First-principles data

When ordered CuIn0.5Ga0.5S2 in I-4 is calculated with r2SCANh (remark: without LO-TO splitting), the maximum zone-center phonon frequency (no LO-TO splitting) is 347 1/cm.
We ran Boltzmann equation in r2SCAN, with As's mass set to 28 on AsMg2N3 in Cmc21 (temperature: 300, mass of: As, mass: 28.0) and found that its share of κ_lat due to interband phonon tunnelling at 300 K (r2SCAN, Boltzmann equation, mass substitution on one element) is 0.71 %, its r2SCAN BTE 4ph share of heat-carrying phonon scattering at T = 300 K with mass substitution on one element is 2.7 %, its phonon mean free path at 50% cumulative lattice thermal conductivity at 300 K (BTE, r2SCAN, one element's mass changed) is 128.3 nm, its a-axis lattice thermal conductivity κ_lat at 300 K with mass substitution on one element (r2SCAN, phonon BTE) is 40.54 W/(m·K), its b-axis lattice thermal conductivity at 300 K (BTE, r2SCAN) with the atomic mass of one element changed is 45.69 W/(m·K) and its c-axis lattice thermal conductivity at 300 K from the Boltzmann transport equation in r2SCAN with the atomic mass of one element altered is 52.83 W/(m·K).
We ran r2SCAN+rVV10 on double perovskite La2O6PtZn and found that its E_f is -2.52 eV per atom.
When ordered Cd0.2Zn0.8Se in I-4 is calculated with r2SCAN+rVV10, quasi-harmonic to first order, the r2SCAN-calculated average linear thermal expansivity at T = 300 K is 6.6 ppm/K, the mean linear CTE (300–1000 K, r2SCAN) is 7.1 ppm/K, the average Grüneisen parameter at 300 K (r2SCAN) is 0.76 and the constant-volume thermal pressure coefficient at 300 K from the r2SCAN functional is 1.27 MPa/K.
We ran r2SCAN meta-GGA on GaGd2O7Sb in Imma and found that its average volume per atom is 12.3 Å³ per atom.
We ran r2SCAN meta-GGA on C3Nb2Zr in Immm and found that its modulus of elasticity in shear is 201 GPa and its Young's modulus (Y) is 489 GPa.
We ran r2SCAN meta-GGA on MoSiZr in Pnma and found that its ratio of the two largest principal plasma energies (smaller/larger) is 0.90, its total solar absorptance of a smooth, flat surface is 44 %, its visible light transmission (VLT) at 200 nm film thickness is 0.00 %, its localized surface plasmon resonance quality factor −ε_1/ε_2 at 555 nm is 0.00, its power reflection coefficient at 555 nm is 54 % and its reflectance contrast between polarisations at 555 nm is 2 points.
We ran r2SCAN+U on Fe17O18 in P-1 and found that its magnetic moment is 0.00 μB per atom.
When β-zirconium monosilicide is calculated with r2SCAN, Reuss's bound at 300 K, the bulk modulus (Reuss bound) at 300 K calculated with r²SCAN is 144.1 GPa.
When CdO4Sr3 in Pm-3m is calculated with an independent-particle absorption spectrum (r2SCAN+rVV10, shifted to HSE06's gap) (remark: by direct transitions alone, 0.57 eV above the indirect gap), the optical absorption edge taken at α = 1 μm⁻¹ is 2.46 eV.
When Sr3Ga2O6 in I4/mmm is calculated with perturbation theory (r2SCAN), the ε_∞ (AMSET input) is 3.8.
We ran HSE06+D3 on GeSTe in P21/c (temperature: 300) and found that its highest principal lattice thermal conductivity at 300 K from the Peierls–Boltzmann equation with the HSE06 hybrid functional is 1.89 W/(m·K), its isotropic average of κ_l at 300 K in the absence of isotopic disorder (HSE06 Boltzmann transport calculation) is 1.31 W/(m·K), its relative contribution of four-phonon processes to the scattering of heat-carrying modes at 300 K, from the Boltzmann transport equation with HSE06 is 14.9 %, its Λ_50 at 300 K (phonon BTE, HSE06) is 15.5 nm, its aa component of the lattice thermal conductivity tensor at 300 K (phonon Boltzmann equation, DFT-HSE06) is 0.82 W/(m·K) and its phononic thermal conductivity κ_ph parallel to the crystallographic b axis at 300 K from the BTE at the HSE06 level is 1.22 W/(m·K).
When Cl2Cu2O6Se2Sr in P21 is calculated with Boltzmann equation in r2SCAN+U, the κ_C/(κ_P + κ_C) at T = 300 K (r2SCAN+U phonon BTE) is 20.00 % and the average frequency-normalised phonon broadening at 300 K at the r2SCAN+U level is 2.8 %.
We ran HSE06 with spin-orbit coupling where it matters, over all directions on CsSbF6 in R-3 and found that its effective mass of electrons is 0.91 m0.
We ran r2SCAN meta-GGA on the B4NbW2 (110) surface in Immm and found that its surface energy is 2.31 J/m2.
We ran r2SCAN meta-GGA on N3SrW in C2/m and found that its bulk modulus B_0 is 103 GPa.